Simulation summary

Within PBEsol+DMFT at 600 K with a fixed double counting, paramagnetic, the Pd-Pb compound Pd$_9$Pb in No. 65 (double counting: fixed, bands: pbesol, kelvin: 600) is found to have a paramagnetic DMFT band gap of 0.0 eV, a mass renormalisation factor within DMFT of 1.20, a Sommerfeld constant per formula unit calculated within DMFT of 34.2 mJ/(mol K²), a largest long-lived local moment along one axis in paramagnetic DMFT of 0.10 Bohr magnetons and a largest instantaneous local magnetic moment along one axis from DMFT of 0.73 Bohr magnetons.